DFT results

r2SCAN with semicore states gives an O atom (bonded to 2 Ga and 2 Zn at 1.88 to 2.26 Å) in amorphous-phase InGaZnO₄ (defect-free, melt-quenched sample 5) (remark: such values missed their lab check; a learned potential made the glass) a nuclear quadrupole coupling constant C_Q of ¹⁷O of -3.41 MHz.